Crystal  Space group  Method  Result
orthorhombic LaBO3  No. 62  DFT (r2SCAN)  me* (DOS) 12 m0; Nc at room temperature 1e+21 cm⁻³; CB1–CB2 separation 0.00 eV; effective hole mass 2.2 m0; mdh* 6.2 m0; VB effective density of states at room temperature 3.9e+20 cm⁻³
C10H12CuN8S2  P21/c  r2SCAN+rVV10  depth of the opposite-spin VBM below the overall VBM 0.04 eV; CBM offset between the two spin channels 2.29 eV
tetragonal SrBa2Sb2  No. 127  r2SCAN+rVV10  Re(ε) at 633 nm 12; imaginary relative permittivity (2nk) at 633 nm 5.6
tetragonal GaInAu2Sr  No. 119  DFT (r2SCAN)  V/N 23 Å3/atom
cubic NbTl3S4  No. 217  r2SCAN+rVV10 shifted to the HSE06 gap  direct absorption edge (α = 10 μm⁻¹) 3.37 eV; direct absorption coefficient at 589 nm 0.00 per μm; ideal solar cell efficiency η (thickness L = 0.5 μm, direct absorption) 3.2 %
monoclinic BaBiO5N  No. 8  DFT (r2SCAN)  heat of formation -1.5 eV/atom
tetragonal Ir3NiSc4  No. 139  DFT (r2SCAN)  ρλ along the worst axis 21.0 ×10⁻¹⁶ Ω m²
orthorhombic IrNb2Ta3  No. 65  DFT (r2SCAN)  bare plasma frequency ωpl 4.80 eV; vF,rms 5.71 ×10⁵ m/s; resistivity–mean free path product (ρλ) 13.0 ×10⁻¹⁶ Ω m²; ħω_p,min 4.40 eV; maximum plasma frequency 5.12 eV; ρ0λ along the best axis 11.5 ×10⁻¹⁶ Ω m²